chromium iron oxide Cr₃FeO₆ (R3), under biaxial strain of -3% in the (0001) plane, other dimensions fixed by PBE (remark: doubtful) → energy relative to the unstrained cell 26.79 meV/atom
hexagonal La2O3 (P-3m1), -4.5% biaxial strain in the (11-20) plane by MACE-MPA-0 (machine-learned potential) → energy relative to the unstrained cell 30.03 meV/atom, mean in-plane stress, positive in tension -6.835 GPa
Al2NP (P3m1), +1.2% biaxial strain in the (10-10) plane by PET-MAD-S 1.6 (machine-learned potential) → energy relative to the unstrained cell 3.476 meV/atom, mean in-plane stress, positive in tension 3.051 GPa
platinum nickel silicide PtNi₃Si₄ (Cmc2₁), under uniaxial strain of +1.6% in the [010] direction by PET-OMAD-S (machine-learned potential) → energy relative to the unstrained cell 1.379 meV/atom, uniaxial stress, positive in tension 2.224 GPa
ferroelectric orthorhombic HfO₂, -1.5% isotropic strain within the (001) plane by LDA → energy relative to the unstrained cell 7.956 meV/atom, mean in-plane stress, positive in tension -8.135 GPa
ordered AlP₀.₅Sb₀.₅ (R3m), +2% isotropic strain within the (0001) plane by r²SCAN+rVV10 → energy relative to the unstrained cell 8.841 meV/atom, mean in-plane stress, positive in tension 2.825 GPa
sodium palladium carbide Na₂PdC₂ (P3̄m1), +1.2% isotropic strain within the (0001) plane by WC → energy relative to the unstrained cell 1.117 meV/atom, mean in-plane stress, positive in tension 0.778 GPa
β-FeB, +0.8% isotropic strain within the (001) plane by PET-OMat-S (machine-learned potential) → energy relative to the unstrained cell 1.399 meV/atom, mean in-plane stress, positive in tension 3.476 GPa
Ga2AlB2N5 (Imm2), -2.4% biaxial strain in the (001) plane by rVV10 → energy relative to the unstrained cell 14.08 meV/atom, mean in-plane stress, positive in tension -10.70 GPa
KNbO3 (Pm-3m), +1.2% uniaxial strain along [111] by LDA → energy relative to the unstrained cell 1.448 meV/atom, uniaxial stress, positive in tension 3.092 GPa
ordered Ba₀.₅Sr₀.₅TiO₃ (Fm3̄m), uniaxially strained by +1.5% along [111], zero transverse strain by PBEsol → energy relative to the unstrained cell 2.782 meV/atom, uniaxial stress, positive in tension 4.964 GPa
HfZrCSe (R3m), -1.2% isotropic strain within the (0001) plane by SevenNet-0 (machine-learned potential) → energy relative to the unstrained cell 3.521 meV/atom, mean in-plane stress, positive in tension -2.909 GPa
MnCoNi₆ intermetallic (P4/mmm), uniaxially strained by +2% along [001], zero transverse strain by MACE-MPA-0 (machine-learned potential) → energy relative to the unstrained cell 3.916 meV/atom, uniaxial stress, positive in tension 5.580 GPa
h-BN (P63/mmc), +3% uniaxial strain along [1-100], other dimensions held by optB88-vdW → energy relative to the unstrained cell 20.78 meV/atom, uniaxial stress, positive in tension 24.55 GPa
AlB₂N₃ (Cmc2₁), +2.4% shear deformation between [010] and [001] by PET-OMat-S (machine-learned potential) → energy relative to the unstrained cell 3.202 meV/atom, shear stress 5.792 GPa
bcc Fe (Im3̄m), +2% isotropic strain within the (001) plane by EAM (force field) → energy relative to the unstrained cell 6.304 meV/atom, mean in-plane stress, positive in tension 4.351 GPa
Bi2Pd (I4/mmm), -3.6% uniaxial strain along [110] by optB88-vdW (remark: doubtful) → energy relative to the unstrained cell 5.142 meV/atom
HfSi2O6 (C222), -1.6% biaxial strain in the (100) plane by PBEsol → energy relative to the unstrained cell 4.397 meV/atom, mean in-plane stress, positive in tension -2.327 GPa
gallium aluminum phosphide GaAl₆P₇ (R3m), uniaxially strained by +3% along [11̄00], zero transverse strain by revPBE → energy relative to the unstrained cell 8.835 meV/atom, uniaxial stress, positive in tension 4.309 GPa
2H-CuGaO2 (P63/mmc), -1% biaxial strain in the (0001) plane by PET-MAD-S 1.6 (machine-learned potential) → energy relative to the unstrained cell 2.109 meV/atom, mean in-plane stress, positive in tension -3.160 GPa
barium cadmium fluoride Ba₃CdF₈ (Pm), uniaxially strained by +2.4% along [100], zero transverse strain by PBEsol → energy relative to the unstrained cell 1.789 meV/atom, uniaxial stress, positive in tension 1.924 GPa
In₂GeHfO₇ (Cm), +1.5% isotropic strain within the (001) plane by MACE-MPA-0 (machine-learned potential) → energy relative to the unstrained cell 4.008 meV/atom, mean in-plane stress, positive in tension 2.896 GPa
L12 MnNi3 (Pm-3m), +2% uniaxial strain along [111], other dimensions held by MEAM (force field) → energy relative to the unstrained cell 4.011 meV/atom, uniaxial stress, positive in tension 5.553 GPa
MoGeSi (Cmcm), +1.12% shear strain between [100] and [010] by PET-OMat-S (machine-learned potential) → energy relative to the unstrained cell 0.761 meV/atom, shear stress 1.549 GPa